Relaxed structures from a DFT study of Ru on In's site in InP (F-43m)

They can include metastable forms, forms that only their symmetry keeps from distorting, and reference structures, such as a clean host or a free molecule. Many lattices were held, and may come from another functional. Learned potentials proposed many of the starting structures, and made any amorphous part.

A supercell with the defect (107 In, 108 P and 1 Ru atoms, charge +1), relaxed in r2SCAN:
216
Lattice="0 0 17.7201 0 17.7203 0 -17.7203 0 0" pbc="T T T"
In -11.804 -0.001 0.001
In -5.917 0 0
In -2.915 2.915 0.022
In -8.861 2.954 0
In -11.832 5.888 -0.001
In -5.888 5.887 0.001
In 0 5.917 0
In -14.766 8.861 0
In -8.859 8.86 -0.001
In -2.954 8.86 0
In -11.832 11.832 0.001
In -5.888 11.832 -0.001
In 0 11.804 0
In -14.806 14.805 0.019
In -8.861 14.766 0
Ru -17.716 17.717 0.006
P -16.405 1.319 1.314
P -1.319 16.407 1.314
P -10.335 1.477 1.477
P -4.436 1.474 1.474
P -13.326 4.394 1.47
P -7.382 4.428 1.474
P -1.474 4.436 1.473
P -16.243 7.385 1.477
P -10.347 7.374 1.471
P -4.428 7.382 1.474
P -13.293 10.339 1.475
P -7.373 10.347 1.471
P -1.477 10.335 1.477
P -16.247 13.286 1.474
P -10.339 13.293 1.475
P -4.394 13.326 1.47
P -13.286 16.246 1.474
P -7.385 16.243 1.477
In -2.919 0.022 2.916
In -11.819 2.948 2.948
In -0.022 2.918 2.916
In -14.772 5.903 2.948
In -2.948 11.819 2.948
In -17.701 14.805 2.916
In -5.902 14.772 2.948
In -14.803 17.701 2.916
In -8.861 0 2.954
In -5.911 2.958 2.957
In -8.861 5.905 2.951
In -2.958 5.911 2.957
In -11.816 8.86 2.951
In -5.905 8.861 2.951
In 0 8.86 2.954
In -14.763 11.81 2.957
In -8.86 11.816 2.951
In -11.81 14.763 2.957
P -13.326 1.47 4.394
P -7.381 1.474 4.428
P -1.474 1.473 4.435
P -16.25 4.394 4.394
P -10.343 4.425 4.425
P -4.43 4.43 4.43
P -13.295 7.378 4.425
P -7.384 7.384 4.427
P -1.474 7.381 4.428
P -16.245 10.339 4.428
P -10.337 10.337 4.427
P -4.425 10.343 4.425
P -13.29 13.29 4.43
P -7.378 13.295 4.425
P -1.47 13.326 4.394
P -16.246 16.247 4.434
P -10.339 16.246 4.428
P -4.394 16.25 4.394
In -11.832 -0.001 5.888
In -5.888 0.002 5.888
In 0.001 0 5.916
In -14.772 2.948 5.901
In -8.862 2.951 5.905
In -2.957 2.957 5.91
In -11.815 5.906 5.905
In -5.908 5.908 5.908
In -0.001 5.888 5.888
In -14.769 8.86 5.904
In -8.86 8.86 5.905
In -2.951 8.862 5.905
In -11.812 11.812 5.908
In -5.906 11.815 5.905
In 0.001 11.832 5.888
In -14.763 14.763 5.91
In -8.86 14.769 5.904
In -2.947 14.772 5.901
P -16.243 1.477 7.385
P -10.346 1.47 7.374
P -4.428 1.475 7.381
P -13.295 4.425 7.377
P -7.384 4.426 7.384
P -1.474 4.428 7.381
P -16.249 7.374 7.373
P -10.338 7.383 7.383
P -4.426 7.384 7.384
P -13.293 10.337 7.384
P -7.383 10.338 7.382
P -1.47 10.347 7.374
P -16.245 13.293 7.381
P -10.337 13.294 7.384
P -4.425 13.295 7.377
P -13.293 16.246 7.381
P -7.374 16.249 7.374
P -1.477 16.243 7.385
In -14.766 0 8.86
In -8.86 0.001 8.861
In -2.954 0 8.86
In -11.816 2.951 8.859
In -5.905 2.951 8.862
In 0 2.954 8.86
In -14.769 5.905 8.859
In -8.86 5.905 8.86
In -2.951 5.905 8.862
In -11.815 8.86 8.86
In -5.905 8.86 8.86
In -0.001 8.86 8.861
In -14.769 11.816 8.861
In -8.86 11.816 8.86
In -2.951 11.815 8.859
In -11.816 14.769 8.86
In -5.904 14.769 8.859
In 0 14.766 8.86
P -13.293 1.474 10.339
P -7.373 1.47 10.347
P -1.477 1.477 10.335
P -16.246 4.428 10.338
P -10.337 4.426 10.337
P -4.424 4.425 10.343
P -13.293 7.384 10.337
P -7.383 7.383 10.338
P -1.47 7.373 10.347
P -16.249 10.347 10.347
P -10.338 10.338 10.338
P -4.426 10.336 10.337
P -13.296 13.295 10.343
P -7.384 13.293 10.336
P -1.474 13.292 10.339
P -16.243 16.243 10.335
P -10.347 16.249 10.347
P -4.428 16.246 10.338
In -11.832 0.001 11.832
In -5.887 -0.001 11.833
In 0 0 11.803
In -2.948 2.948 11.82
In -14.763 2.958 11.809
In -8.859 2.951 11.815
In -11.812 5.908 11.812
In -5.906 5.906 11.814
In 0.001 5.887 11.833
In -14.769 8.861 11.816
In -8.86 8.86 11.815
In -2.951 8.859 11.816
In -11.815 11.815 11.814
In -5.908 11.812 11.812
In -0.001 11.832 11.832
In -14.772 14.772 11.818
In -8.861 14.769 11.816
In -2.958 14.763 11.809
P -16.247 1.473 13.284
P -10.339 1.474 13.292
P -4.392 1.468 13.328
P -13.29 4.43 13.29
P -7.377 4.424 13.296
P -1.469 4.392 13.328
P -16.246 7.382 13.292
P -10.337 7.384 13.294
P -4.424 7.377 13.296
P -13.296 10.343 13.295
P -7.384 10.336 13.294
P -1.474 10.339 13.292
P -16.25 13.326 13.326
P -10.343 13.295 13.295
P -4.43 13.29 13.29
P -7.382 16.246 13.292
P -1.474 16.246 13.285
P -13.327 16.25 13.327
In -14.804 0.021 14.803
In -8.86 0 14.766
In -17.698 2.915 14.806
In -5.9 2.948 14.772
In -11.81 2.957 14.762
In -14.763 5.911 14.762
In -8.859 5.905 14.769
In -2.948 5.9 14.772
In -11.815 8.862 14.769
In -5.904 8.859 14.769
In 0 8.861 14.766
In -14.772 11.819 14.773
In -8.861 11.815 14.769
In -2.958 11.81 14.763
In -11.819 14.772 14.773
In -5.911 14.763 14.762
In -0.021 14.804 14.802
In -2.913 17.699 14.807
P -13.285 1.473 16.247
P -7.386 1.477 16.243
P -16.246 4.436 16.246
P -10.339 4.428 16.246
P -13.292 7.382 16.246
P -7.373 7.373 16.25
P -1.477 7.385 16.243
P -16.243 10.335 16.243
P -10.346 10.346 16.25
P -4.428 10.339 16.246
P -7.381 13.292 16.246
P -1.473 13.285 16.246
P -10.335 16.243 16.243
P -4.436 16.247 16.246
P -4.392 4.392 16.251
P -13.327 13.327 16.251
P -1.308 1.31 16.412
P -16.408 16.408 16.403
In -14.803 2.919 17.698
In -2.918 14.803 17.698
